Calculated properties

Within r²SCAN, orthorhombic NiIrPt2 (Cmmm) is found to have a mean atoms-in-molecules (AIM) basin volume for Ni of 10.1 Å³, a mean atoms-in-molecules (AIM) basin volume for Ir of 14.9 Å³ and a mean atoms-in-molecules (AIM) basin volume for Pt of 15.7 Å³.